Relaxed structures from a DFT study of B on C's site next to Mg on Si's site in SiC (P63mc)

They can include metastable forms and reference structures, such as a clean host or a free molecule. Learned potentials proposed many of the starting structures, and made any amorphous part.

A periodic cell (BC199MgSi199, charge -1), relaxed in r2SCAN:
400
Lattice="15.3893 0 0 -7.6947 13.3275 0 0 0 20.1545" pbc="T T T"
Si 3.078 0.008 0.003
Si 6.157 0.004 0.001
Si 9.231 0.004 0.001
Si 12.31 0.008 0.003
Si 7.694 2.671 -0.001
Si 0 5.321 0.001
Si -4.617 8 -0.001
Si -1.539 7.993 0.001
Si 1.538 7.993 0.001
Si 4.617 8 -0.001
Si 7.694 8.004 0.001
Si -3.077 10.664 0.003
Si 0 10.662 0.002
Si 3.076 10.664 0.003
C 1.7 2.721 1.813
C 13.689 2.721 1.813
B 7.694 12.977 1.763
C 3.131 0.005 1.894
C 6.171 0 1.89
C 9.217 0 1.89
C 12.257 0.005 1.894
C 4.658 2.669 1.887
C 7.694 2.67 1.888
C 10.73 2.669 1.887
C 0 5.313 1.887
C 3.093 5.348 1.885
C 6.16 5.338 1.887
C 9.228 5.338 1.887
C 12.296 5.348 1.885
C -4.617 7.997 1.888
C -1.537 7.991 1.89
C 1.536 7.991 1.89
C 4.616 7.997 1.888
C 7.694 8.004 1.891
C -6.143 10.641 1.89
C 6.143 10.641 1.89
C -3.069 10.66 1.893
C 0 10.658 1.891
C 3.069 10.66 1.893
Mg 0 1.822 2.541
Si 3.104 1.798 2.507
Si 6.169 1.78 2.519
Si 9.22 1.78 2.519
Si 12.285 1.798 2.507
Si -1.559 4.415 2.502
Si 1.558 4.415 2.502
Si 4.624 4.443 2.514
Si 7.694 4.445 2.517
Si 10.765 4.443 2.514
Si -3.079 7.106 2.519
Si 0 7.087 2.517
Si 3.078 7.106 2.519
Si 6.156 7.111 2.519
Si 9.232 7.111 2.519
Si -4.602 9.764 2.526
Si -1.535 9.765 2.521
Si 1.534 9.765 2.521
Si 4.601 9.764 2.526
Si 7.694 9.779 2.53
Si -3.051 12.442 2.523
Si 0 12.436 2.521
Si 3.051 12.442 2.523
Si -6.052 12.426 2.583
Si 6.052 12.426 2.583
C 3.084 1.773 4.418
C 6.159 1.774 4.418
C 9.23 1.774 4.418
C 12.304 1.773 4.418
C -1.541 4.424 4.411
C 1.54 4.424 4.411
C 4.619 4.44 4.414
C 7.694 4.442 4.415
C 10.769 4.44 4.414
C -3.077 7.101 4.416
C 0 7.097 4.414
C 3.076 7.101 4.416
C 6.156 7.108 4.416
C 9.233 7.108 4.416
C -4.612 9.766 4.421
C -1.537 9.766 4.417
C 1.537 9.766 4.417
C 4.612 9.766 4.421
C 7.694 9.777 4.425
C -3.069 12.434 4.421
C 0 12.434 4.418
C 3.068 12.434 4.421
C -6.131 12.427 4.463
C 6.13 12.427 4.464
C 0 1.746 4.598
Si 6.159 -0.001 5.041
Si 9.23 -0.001 5.041
Si 4.614 2.662 5.037
Si 7.694 2.664 5.039
Si 10.774 2.662 5.037
Si 0 5.31 5.026
Si 3.071 5.317 5.033
Si 6.154 5.328 5.037
Si 9.234 5.328 5.037
Si 12.317 5.317 5.033
Si -4.613 7.989 5.04
Si -1.537 7.986 5.036
Si 1.536 7.986 5.036
Si 4.613 7.989 5.04
Si 7.694 7.996 5.04
Si -3.073 10.659 5.041
Si 0 10.657 5.039
Si 3.073 10.659 5.041
Si 0 -0.001 5.071
Si 3.091 0.004 5.055
Si 12.298 0.004 5.055
Si 1.526 2.64 5.055
Si 13.862 2.64 5.055
Si -6.148 10.656 5.056
Si 6.148 10.656 5.056
C 3.084 -0.001 6.943
C 12.304 -0.001 6.943
C 4.62 2.664 6.932
C 7.694 2.665 6.93
C 10.769 2.664 6.932
C 0 5.322 6.924
C 3.079 5.326 6.928
C 6.156 5.329 6.928
C 9.233 5.329 6.928
C 12.31 5.326 6.928
C -1.538 7.991 6.928
C 1.538 7.991 6.928
C 4.615 7.991 6.93
C 7.694 7.993 6.931
C 10.773 7.991 6.93
C -3.077 10.658 6.931
C 0 10.658 6.929
C 3.076 10.658 6.931
C 6.153 10.651 6.944
C 9.235 10.651 6.944
C -1.538 13.326 6.932
C 1.537 13.326 6.932
C 1.554 2.666 6.956
C 13.835 2.666 6.956
C 7.694 13.297 6.968
Si 1.537 0.884 7.568
Si 4.619 0.889 7.564
Si 7.694 0.888 7.56
Si 10.77 0.889 7.564
Si 13.852 0.884 7.568
Si 0 3.545 7.561
Si 3.081 3.551 7.568
Si 6.156 3.552 7.558
Si 9.233 3.552 7.558
Si 12.308 3.551 7.568
Si -1.538 6.211 7.554
Si 1.537 6.211 7.554
Si 4.614 6.215 7.557
Si 7.694 6.216 7.558
Si 10.775 6.215 7.557
Si -3.076 8.88 7.558
Si 0 8.88 7.556
Si 3.076 8.88 7.558
Si 6.154 8.878 7.564
Si 9.235 8.878 7.564
Si -4.616 11.548 7.564
Si -1.538 11.548 7.559
Si 1.538 11.548 7.559
Si 4.615 11.548 7.564
Si 7.694 11.537 7.579
C 1.54 0.885 9.465
C 4.619 0.889 9.46
C 7.694 0.888 9.456
C 10.77 0.889 9.46
C 13.849 0.885 9.465
C 0 3.552 9.46
C 3.083 3.555 9.464
C 6.157 3.554 9.455
C 9.232 3.554 9.455
C 12.306 3.555 9.464
C -1.539 6.217 9.453
C 1.539 6.217 9.453
C 4.617 6.218 9.454
C 7.694 6.218 9.455
C 10.772 6.218 9.454
C -3.078 8.882 9.454
C 0 8.883 9.453
C 3.077 8.882 9.454
C 6.155 8.88 9.459
C 9.234 8.88 9.459
C -4.616 11.547 9.46
C -1.539 11.549 9.455
C 1.538 11.549 9.455
C 4.616 11.547 9.46
C 7.694 11.539 9.472
Si 3.079 -0.001 10.08
Si 6.156 -0.001 10.078
Si 9.232 -0.001 10.078
Si 12.31 -0.001 10.08
Si 1.54 2.665 10.078
Si 4.619 2.666 10.08
Si 7.694 2.666 10.077
Si 10.77 2.666 10.08
Si 13.849 2.665 10.078
Si 0 5.328 10.075
Si 3.078 5.33 10.078
Si 6.155 5.33 10.076
Si 9.233 5.33 10.076
Si 12.31 5.33 10.078
Si -4.616 7.993 10.077
Si -1.539 7.993 10.075
Si 1.538 7.993 10.075
Si 4.616 7.993 10.077
Si 7.694 7.993 10.079
Si -3.077 10.66 10.077
Si 0 10.66 10.076
Si 3.077 10.66 10.077
Si 6.154 10.657 10.083
Si 9.234 10.657 10.083
Si 7.694 13.323 10.08
C 0 -0.001 11.969
C 3.08 -0.001 11.968
C 6.157 -0.001 11.966
C 9.232 -0.001 11.966
C 12.309 -0.001 11.968
C -1.54 2.666 11.967
C 1.54 2.666 11.967
C 4.619 2.666 11.968
C 7.694 2.666 11.966
C 10.77 2.666 11.968
C -3.079 5.333 11.967
C 0 5.333 11.964
C 3.078 5.333 11.967
C 6.156 5.332 11.966
C 9.233 5.332 11.966
C -4.616 7.996 11.966
C -1.539 7.997 11.965
C 1.538 7.997 11.965
C 4.616 7.996 11.966
C 7.694 7.996 11.968
C -6.154 10.66 11.97
C -3.077 10.661 11.966
C 0 10.661 11.966
C 3.076 10.661 11.966
C 6.154 10.66 11.97
Si 0 1.778 12.594
Si 3.078 1.778 12.595
Si 6.157 1.777 12.596
Si 9.232 1.777 12.596
Si 12.31 1.778 12.595
Si -1.539 4.444 12.594
Si 1.538 4.444 12.594
Si 4.617 4.444 12.596
Si 7.694 4.443 12.596
Si 10.772 4.444 12.596
Si -3.078 7.109 12.596
Si 0 7.108 12.596
Si 3.077 7.109 12.596
Si 6.155 7.109 12.597
Si 9.234 7.109 12.597
Si -4.615 9.773 12.597
Si -1.539 9.773 12.597
Si 1.538 9.773 12.597
Si 4.615 9.773 12.597
Si 7.694 9.773 12.598
Si -6.155 12.439 12.596
Si -3.076 12.438 12.596
Si 0 12.438 12.597
Si 3.076 12.438 12.596
Si 6.155 12.439 12.596
C 0 1.781 14.486
C 3.079 1.779 14.488
C 6.157 1.777 14.489
C 9.231 1.777 14.489
C 12.31 1.779 14.488
C -1.54 4.448 14.486
C 1.539 4.448 14.486
C 4.617 4.445 14.49
C 7.694 4.444 14.49
C 10.771 4.445 14.49
C -3.078 7.113 14.489
C 0 7.111 14.491
C 3.078 7.113 14.489
C 6.155 7.111 14.492
C 9.233 7.111 14.492
C -4.615 9.775 14.491
C -1.538 9.775 14.492
C 1.538 9.775 14.492
C 4.614 9.775 14.491
C 7.694 9.776 14.492
C -6.155 12.441 14.489
C -3.075 12.439 14.489
C 0 12.439 14.492
C 3.075 12.439 14.489
C 6.154 12.441 14.489
Si 0 0.005 15.109
Si 3.081 0.002 15.109
Si 6.156 0.001 15.115
Si 9.232 0.001 15.115
Si 12.307 0.002 15.109
Si -1.54 2.672 15.108
Si 1.539 2.672 15.108
Si 4.619 2.667 15.111
Si 7.694 2.667 15.114
Si 10.77 2.667 15.111
Si -3.078 5.336 15.111
Si 0 5.334 15.114
Si 3.078 5.336 15.111
Si 6.156 5.333 15.114
Si 9.233 5.333 15.114
Si -4.616 8 15.115
Si -1.539 7.999 15.116
Si 1.538 7.999 15.116
Si 4.616 8 15.115
Si 7.694 8 15.115
Si -6.153 10.665 15.11
Si -3.077 10.664 15.116
Si 0 10.663 15.117
Si 3.076 10.664 15.116
Si 6.153 10.665 15.11
C 0 0.008 16.995
C 3.085 0.002 16.992
C 6.157 0.002 17.003
C 9.232 0.002 17.003
C 12.304 0.002 16.992
C -1.543 2.677 16.988
C 1.542 2.678 16.988
C 4.622 2.668 16.994
C 7.694 2.668 17.001
C 10.766 2.668 16.994
C -3.08 5.341 16.994
C 0 5.335 17
C 3.08 5.341 16.994
C 6.157 5.336 17.001
C 9.232 5.336 17.001
C -4.617 8.002 17.003
C -1.539 8 17.004
C 1.539 8 17.004
C 4.617 8.002 17.003
C 7.694 8.002 17.003
C -6.152 10.665 16.996
C -3.077 10.665 17.005
C 0 10.664 17.005
C 3.077 10.665 17.005
C 6.151 10.665 16.996
Si 1.552 0.903 17.612
Si 4.619 0.894 17.634
Si 7.694 0.892 17.635
Si 10.77 0.894 17.634
Si 13.837 0.903 17.612
Si 0 3.556 17.635
Si 3.087 3.564 17.621
Si 6.157 3.558 17.633
Si 9.232 3.558 17.633
Si 12.302 3.564 17.621
Si -1.539 6.221 17.635
Si 1.539 6.221 17.635
Si 4.617 6.224 17.633
Si 7.694 6.225 17.635
Si 10.772 6.224 17.633
Si -3.077 8.888 17.636
Si 0 8.887 17.637
Si 3.077 8.888 17.637
Si 6.155 8.89 17.634
Si 9.234 8.89 17.634
Si -4.615 11.557 17.634
Si -1.538 11.554 17.637
Si 1.538 11.554 17.637
Si 4.615 11.557 17.634
Si 7.694 11.551 17.611
C 1.563 0.909 19.488
C 4.621 0.893 19.529
C 7.694 0.893 19.529
C 10.768 0.893 19.529
C 13.825 0.909 19.488
C 0 3.551 19.524
C 3.1 3.571 19.495
C 6.161 3.561 19.525
C 9.228 3.561 19.525
C 12.288 3.571 19.495
C -1.54 6.219 19.529
C 1.54 6.219 19.529
C 4.621 6.228 19.526
C 7.694 6.228 19.529
C 10.768 6.228 19.526
C -3.077 8.888 19.532
C 0 8.885 19.531
C 3.076 8.888 19.532
C 6.155 8.892 19.529
C 9.234 8.892 19.529
C 7.694 11.535 19.5
C -4.615 11.556 19.53
C -1.538 11.553 19.532
C 1.537 11.553 19.532
C 4.614 11.556 19.53
Si 0 0.039 20.039
Si 1.567 2.682 20.15
Si 13.822 2.682 20.15
Si 4.622 2.675 20.152
Si 10.767 2.675 20.152
Si 3.084 5.332 20.15
Si 6.157 5.337 20.152
Si 9.232 5.337 20.152
Si 12.305 5.332 20.15
Si -6.153 10.67 20.152
Si 6.152 10.67 20.152

A periodic cell (BC199MgSi199, charge -2, net moment 1 μB), relaxed in r2SCAN:
400
Lattice="15.3893 0 0 -7.6947 13.3275 0 0 0 20.1545" pbc="T T T"
Si -0.001 0.001 -0.001
Si 3.078 0.001 -0.001
Si 6.156 0.001 0
Si 9.232 0.001 0
Si 12.311 0.001 -0.001
Si -1.539 2.667 0
Si 1.538 2.667 0
Si 4.617 2.666 0
Si 7.694 2.666 0
Si 10.771 2.666 0
Si -3.078 5.332 0.002
Si -0.001 5.332 0
Si 3.077 5.332 0.002
Si 6.155 5.33 0
Si 9.233 5.33 0
Si -4.616 7.997 0
Si -1.539 7.997 0
Si 1.538 7.997 0
Si 4.615 7.997 0
Si 7.694 7.996 -0.001
Si -6.156 10.662 -0.001
Si -3.078 10.662 0
Si -0.001 10.662 0.002
Si 3.077 10.662 0
Si 6.155 10.662 -0.001
C -0.001 0 1.887
C 3.076 0 1.886
C 6.155 0.001 1.888
C 9.233 0.001 1.888
C 12.312 0 1.886
C -1.539 2.666 1.888
C 1.538 2.666 1.888
C 4.617 2.666 1.888
C 7.694 2.666 1.887
C 10.772 2.666 1.888
C -3.078 5.332 1.889
C -0.001 5.332 1.889
C 3.077 5.332 1.889
C 6.156 5.331 1.888
C 9.233 5.331 1.888
C -4.617 7.997 1.888
C -1.539 7.997 1.889
C 1.538 7.997 1.889
C 4.616 7.997 1.888
C 7.694 7.998 1.886
C -6.156 10.662 1.887
C -3.079 10.662 1.888
C -0.001 10.662 1.889
C 3.077 10.662 1.888
C 6.155 10.663 1.887
Si -0.001 1.777 2.52
Si 3.077 1.777 2.519
Si 6.157 1.779 2.525
Si 9.231 1.779 2.525
Si 12.311 1.777 2.519
Si -1.54 4.443 2.522
Si 1.539 4.443 2.522
Si 4.617 4.443 2.522
Si 7.694 4.44 2.525
Si 10.772 4.443 2.522
Si -3.079 7.108 2.522
Si -0.001 7.108 2.522
Si 3.078 7.108 2.522
Si 6.156 7.109 2.519
Si 9.233 7.109 2.519
Si -4.618 9.774 2.52
Si -1.54 9.774 2.522
Si 1.538 9.774 2.522
Si 4.616 9.774 2.52
Si 7.694 9.774 2.52
Si -6.156 12.439 2.52
Si -3.079 12.439 2.519
Si 0 12.44 2.522
Si 3.078 12.439 2.519
Si 6.155 12.44 2.52
C -0.001 1.776 4.412
C 3.075 1.775 4.408
C 6.157 1.778 4.416
C 9.232 1.778 4.416
C 12.314 1.775 4.408
C -1.539 4.443 4.415
C 1.538 4.443 4.415
C 4.616 4.443 4.412
C 7.694 4.441 4.416
C 10.772 4.443 4.412
C -3.079 7.109 4.415
C -0.001 7.108 4.415
C 3.078 7.109 4.415
C 6.155 7.112 4.408
C 9.233 7.112 4.408
C -4.618 9.774 4.412
C -1.54 9.774 4.415
C 1.539 9.774 4.415
C 4.617 9.774 4.412
C 7.694 9.775 4.413
C -6.157 12.439 4.413
C -3.081 12.438 4.408
C -0.001 12.439 4.412
C 3.08 12.438 4.408
C 6.156 12.439 4.413
Si -0.001 0 5.04
Si 3.077 0 5.04
Si 6.152 0 5.041
Si 9.236 0 5.041
Si 12.311 0 5.04
Si 1.539 2.664 5.04
Si 4.615 2.663 5.041
Si 10.774 2.663 5.041
Si 13.849 2.664 5.04
Si -0.001 5.33 5.042
Si 3.08 5.33 5.043
Si 6.157 5.334 5.041
Si 9.231 5.334 5.041
Si 12.308 5.33 5.043
Si -1.54 7.997 5.042
Si 1.539 7.997 5.042
Si 4.618 7.998 5.04
Si 7.694 7.997 5.04
Si 10.77 7.998 5.04
Si -6.157 10.663 5.04
Si -3.08 10.664 5.04
Si -0.001 10.665 5.043
Si 3.079 10.664 5.04
Si 6.155 10.663 5.04
Si 7.694 2.666 5.07
C -0.001 0 6.926
C 3.075 -0.001 6.925
C 12.314 -0.001 6.925
C -1.537 2.664 6.923
C 1.536 2.664 6.923
C 4.606 2.661 6.912
C 10.783 2.66 6.912
C -3.079 5.331 6.928
C -0.001 5.331 6.927
C 3.078 5.331 6.928
C 6.155 5.343 6.912
C 9.234 5.343 6.912
C -4.617 8 6.923
C -1.54 7.997 6.927
C 1.539 7.997 6.927
C 4.616 8 6.923
C 7.694 8 6.925
C -6.157 10.663 6.926
C -3.081 10.661 6.923
C -0.001 10.663 6.928
C 3.08 10.661 6.923
C 6.156 10.663 6.926
C -1.55 13.321 6.912
C 1.548 13.321 6.912
C 7.694 2.666 6.957
Si 1.539 0.889 7.559
Si 4.62 0.891 7.559
Si 7.694 0.859 7.581
Si 10.768 0.891 7.559
Si 13.849 0.889 7.559
Si -0.001 3.552 7.559
Si 3.077 3.55 7.565
Si 6.129 3.57 7.581
Si 9.259 3.57 7.581
Si 12.312 3.55 7.565
Si -1.541 6.219 7.561
Si 1.54 6.219 7.561
Si 4.62 6.223 7.565
Si 7.694 6.216 7.559
Si 10.769 6.223 7.565
Si -3.081 8.887 7.559
Si -0.001 8.887 7.561
Si 3.08 8.887 7.559
Si 6.156 8.885 7.559
Si 9.233 8.885 7.559
Si -4.617 11.552 7.559
Si -1.543 11.552 7.565
Si 1.542 11.552 7.565
Si 4.616 11.552 7.559
Si 7.694 11.551 7.559
C 7.694 0.68 9.393
C 5.974 3.659 9.393
C 9.414 3.659 9.393
C 1.535 0.887 9.454
C 4.615 0.888 9.451
C 10.773 0.888 9.451
C 13.853 0.887 9.454
C -0.001 3.555 9.452
C 3.035 3.552 9.455
C 12.353 3.552 9.455
C -1.536 6.222 9.453
C 1.535 6.222 9.453
C 7.694 6.222 9.451
C 4.597 6.258 9.455
C 10.791 6.258 9.455
C -3.078 8.885 9.452
C -0.001 8.881 9.453
C 3.077 8.885 9.452
C 6.155 8.889 9.454
C 9.233 8.889 9.454
C -4.621 11.549 9.454
C -1.563 11.516 9.455
C 1.562 11.516 9.455
C 4.62 11.549 9.454
C 7.694 11.551 9.454
Mg 7.694 2.666 9.976
Si -0.001 0 10.076
Si 3.084 0.004 10.074
Si 12.305 0.004 10.074
Si -1.528 2.667 10.076
Si 1.526 2.667 10.076
Si 4.602 2.687 10.064
Si 10.786 2.687 10.064
Si -3.078 5.331 10.071
Si -0.001 5.331 10.074
Si 3.077 5.331 10.071
Si 6.13 5.333 10.064
Si 9.258 5.333 10.064
Si -4.61 8.007 10.076
Si -1.54 7.997 10.074
Si 1.539 7.997 10.074
Si 4.609 8.007 10.076
Si 7.694 7.99 10.074
Si -6.157 10.663 10.076
Si -3.083 10.652 10.076
Si -0.001 10.662 10.071
Si 3.082 10.652 10.076
Si 6.156 10.663 10.076
Si -1.528 13.306 10.064
Si 1.527 13.305 10.064
C -0.001 -0.001 11.968
C -1.525 2.664 11.968
C 1.524 2.664 11.968
C 4.57 2.664 11.963
C 10.818 2.664 11.963
C -3.076 5.333 11.966
C -0.001 5.332 11.966
C 3.075 5.333 11.966
C 6.134 5.373 11.963
C 9.254 5.373 11.963
C -4.612 8.01 11.968
C -1.539 7.997 11.966
C 1.538 7.997 11.966
C 4.611 8.01 11.968
C 7.694 8.004 11.968
C -6.157 10.663 11.968
C -3.087 10.651 11.968
C -0.001 10.66 11.966
C 3.086 10.651 11.968
C 6.156 10.663 11.968
C -4.624 13.324 11.968
C -1.565 13.289 11.963
C 1.563 13.289 11.963
C 4.622 13.324 11.968
B 7.694 2.666 12.184
Si 6.096 1.744 12.595
Si 9.292 1.743 12.595
Si -0.001 1.777 12.598
Si 3.062 1.78 12.591
Si 12.326 1.78 12.591
Si -1.54 4.442 12.592
Si 1.539 4.442 12.592
Si 4.623 4.439 12.589
Si 10.765 4.439 12.589
Si 7.694 4.511 12.595
Si -3.08 7.108 12.592
Si -0.001 7.108 12.592
Si 3.079 7.108 12.592
Si 6.145 7.12 12.591
Si 9.243 7.12 12.591
Si -4.617 9.774 12.598
Si -1.54 9.775 12.592
Si 1.539 9.775 12.592
Si 4.616 9.774 12.598
Si 7.694 9.774 12.594
Si -6.157 12.439 12.594
Si -3.084 12.425 12.591
Si -0.001 12.447 12.589
Si 3.082 12.425 12.591
Si 6.156 12.439 12.594
C -0.001 1.776 14.497
C 3.069 1.776 14.495
C 6.126 1.761 14.521
C 9.262 1.761 14.521
C 12.32 1.776 14.494
C -1.539 4.443 14.493
C 1.538 4.443 14.493
C 4.618 4.442 14.495
C 10.77 4.442 14.495
C 7.694 4.476 14.521
C -3.078 7.109 14.493
C -0.001 7.108 14.492
C 3.077 7.109 14.493
C 6.152 7.117 14.494
C 9.236 7.117 14.494
C -4.618 9.775 14.497
C -1.54 9.774 14.493
C 1.539 9.774 14.493
C 4.617 9.775 14.497
C 7.694 9.776 14.494
C -6.158 12.438 14.494
C -3.084 12.433 14.494
C -0.001 12.442 14.495
C 3.083 12.433 14.494
C 6.157 12.438 14.494
Si -0.001 0 15.114
Si 3.077 0 15.112
Si 12.311 0 15.112
Si -1.539 2.665 15.114
Si 1.538 2.665 15.114
Si 4.611 2.662 15.119
Si 7.694 2.666 15.074
Si 10.778 2.662 15.119
Si -0.001 5.331 15.112
Si 3.081 5.329 15.111
Si 6.156 5.338 15.119
Si 9.232 5.338 15.119
Si 12.307 5.329 15.111
Si -4.618 7.998 15.114
Si -1.54 7.997 15.112
Si 1.539 7.997 15.112
Si 4.617 7.998 15.114
Si 7.694 7.997 15.112
Si -6.157 10.663 15.114
Si -3.08 10.662 15.114
Si -0.001 10.667 15.111
Si 3.079 10.662 15.114
Si 6.156 10.663 15.114
Si -1.546 13.325 15.119
Si 1.545 13.325 15.119
C -0.001 0 17.006
C 3.077 0 17.006
C 12.311 0 17.006
C -1.539 2.667 17.007
C 1.537 2.667 17.007
C 4.611 2.668 17.013
C 7.694 2.666 16.993
C 10.777 2.668 17.013
C -3.077 5.332 17.006
C -0.001 5.332 17.005
C 3.076 5.332 17.006
C 6.151 5.335 17.013
C 9.238 5.335 17.013
C -4.616 7.997 17.007
C -1.539 7.997 17.005
C 1.538 7.997 17.005
C 4.615 7.997 17.007
C 7.694 7.997 17.006
C -6.156 10.662 17.006
C -3.078 10.661 17.007
C -0.001 10.661 17.006
C 3.077 10.661 17.007
C 6.155 10.662 17.006
C -1.54 13.322 17.013
C 1.539 13.322 17.013
Si 1.539 0.889 17.634
Si 4.617 0.889 17.635
Si 7.694 0.892 17.63
Si 10.771 0.89 17.635
Si 13.849 0.889 17.634
Si -0.001 3.555 17.635
Si 3.077 3.556 17.637
Si 6.158 3.553 17.63
Si 9.23 3.553 17.629
Si 12.311 3.556 17.638
Si -1.54 6.22 17.633
Si 1.538 6.22 17.634
Si 4.615 6.22 17.637
Si 7.694 6.219 17.635
Si 10.773 6.22 17.637
Si -3.078 8.885 17.635
Si -0.001 8.886 17.634
Si 3.077 8.885 17.635
Si 6.155 8.885 17.634
Si 9.233 8.885 17.634
Si -4.617 11.551 17.634
Si -1.539 11.55 17.637
Si 1.537 11.55 17.637
Si 4.615 11.551 17.634
Si 7.694 11.551 17.634
C 1.538 0.889 19.531
C 4.616 0.889 19.532
C 7.694 0.889 19.53
C 10.772 0.889 19.532
C 13.85 0.889 19.531
C -0.001 3.555 19.531
C 3.076 3.556 19.534
C 6.156 3.554 19.53
C 9.233 3.554 19.53
C 12.312 3.556 19.534
C -1.539 6.22 19.531
C 1.538 6.22 19.531
C 4.615 6.22 19.534
C 7.694 6.22 19.532
C 10.774 6.22 19.534
C -3.078 8.885 19.531
C -0.001 8.885 19.531
C 3.077 8.885 19.531
C 6.155 8.885 19.531
C 9.234 8.885 19.531
C -1.539 11.549 19.534
C 1.538 11.549 19.534
C -4.617 11.55 19.531
C 4.616 11.55 19.531
C 7.694 11.551 19.531
